Computed values

r²SCAN+rVV10 run on hydrogen-passivated Si₀.₅Ge₀.₅(100)-2×1 surface (one H on each dimer atom), Al atom (in C2H6Al; bonded to 2 C, and to Si of the surface) of the adsorbed product of the step Si-H* + AlMe3 → Si-AlMe2* + CH4, surface coverage 0.82 nm⁻² (remark: one random arrangement of the alloy; the product may have lower forms) finished: length of the Al–C bond = 1.95 angstrom, distance from adsorbate Al to the bonded surface Si atom = 2.45 angstrom, height along the surface normal, measured from the adsorbate-free slab's topmost heavy atom = 2.3 angstrom